Compound; Space group; System; Method; Result
Pb2OPo; P4/nmm; -; r2SCAN; V/N 28.1 Å³ per atom
Ti2RhCu3Al2; P3m1; -; HSE06; V/N 14.4 Å³ per atom
Ti2TaAl3; Cmmm; -; LDA; "reflectance at 589 nm 52.35 %; RI at 589 nm 3.116; imaginary part of the refractive index at 589 nm 3.036; RI at 193 nm 1.820; imaginary part of the refractive index at 193 nm 2.919"
ZnGa2SnO6; R3; +3% uniaxial strain along [11-20], other dimensions held; PBEsol; "ΔE vs. the undeformed cell 8.918 meV atom⁻¹; uniaxial tensile stress (negative in compression) 9.180 GPa"
Fe4RhGa5; P4/mmm; -; OFR2; "DOS near E_F (about ±0.2 eV) 0.867 states/eV per atom; spin polarization ratio near the Fermi energy -65.71 %; largest on-site spin moment 0.980 μB"
ScAgCr2O8; I-4m2; at 8 GPa; mBJ; electron effective mass 1.77 m_e
EuPt5; P6/mmm; -; v2-sregTM; net magnetization 1.09 Bohr magnetons per atom
K2YAsO4; P2/m; -; HSE06+BSE; 50th-percentile optical transition energy 6.004 eV